Computed values

Crystal  Symmetry  Case  Functional  Remark  Result
ScSb3Se4Te2  Pm, monoclinic  -  GLLB-SC  -  computed band gap 1.1 eV
pyrite-type palladium dinitride  Pa-3, cubic  Be_Pd, sublattice concentration 1/8  LAK  doubtful: it includes the strain energy of another functional's geometry  substitutional energy 0.9 eV
TiCu2Al  Fm-3m, cubic  Zn_Ti, sublattice concentration 1/8  r2SCAN  -  density of states within about 0.4 eV of the Fermi energy 0.385 states/eV per atom
ZrFeNiSi2  I-4m2  (100) surface, 5.6 Å film  r2SCAN  doubtful  work function φ 4.5 eV
Cs2SiH6  P-3m1, trigonal  -  PET-MAD-S 1.6 (machine-learned potential)  doubtful: it relaxed to a cell whose proportions differ from the given one's by over 8%  lowest optical-branch frequency at the BZ center (negative for an imaginary mode) 64.98 cm⁻¹
Pb4AtI7  Cm, monoclinic  -  r2SCAN  doubtful: it includes the strain energy of another functional's geometry  formation energy referenced to the P63mc phases of PbAt2 and PbI2 0.106 meV/atom
Zr3TiN  R-3m, rhombohedral  Hf_Ti, sublattice concentration 1/7  HSE06  -  substitutional energy 0.0 eV
Sb2STe2  R-3m, rhombohedral  atomically thin sheet, 2-layer  LDA  -  CBM depth below vacuum 4.6 eV
ordered Hg0.25Zn0.75Se0.25Te0.75  P3m1, trigonal  Bi_Te (next to 1 Hg and 3 Zn), sublattice concentration 1/12  r2SCAN  -  substitutional energy 1.7 eV
ordered Sn0.5Ge2.5C  Cm, monoclinic  P_C (next to 4 Ge), sublattice concentration 1/8  r2SCAN  -  substitutional energy -1.5 eV
Ag3CuIn4Te8  P-4  Zr substituting for In (site 2 of 3), 1 in 8  r2SCAN  -  net magnetic moment of the simulation cell (spin only) 0.993 μ_B; largest single-site spin moment (m_max) 0.569 μ_B
CuInTe2  R3m  neutral In vacancy, 28-atom cell  HSE06  -  density of states within about 0.4 eV of the Fermi energy 0.312 states/eV per atom